Calculated properties

Calculations on Ca4Mg4SeSTe6 (Pm) with LDA (remark: doubtful: it includes the strain energy of another functional's geometry) yield a ΔE_mix vs. Pm Mg8SeSTe6 and Pm Ca8SeSTe6 of 37.11 meV per atom.